Calculated properties

When InSbBr6 (C2) is calculated with r2SCAN+rVV10, the formation enthalpy is -0.8 eV per atom.

When trigonal V6C2N (No. 162) is calculated with DFT-r2SCAN, the shear elastic modulus is 147 GPa and the modulus of elasticity in tension is 373 GPa.